Crystal & Space group & Case & Method & Result \\
\hline
LiInO2 & I41/amd & -3% biaxial strain parallel to (001) & GGA-PBEsol & hole mass (harmonic mean over directions) 0.907 m_e; energy relative to the unstrained cell 14.37 meV/atom; mean in-plane stress, positive in tension -6.824 GPa \\
Al2Ga6Te3Se3S2 & Pm & pressure: 6 GPa & r2SCAN+D3(BJ) & hole mass (harmonic mean over directions) 0.300 m_e \\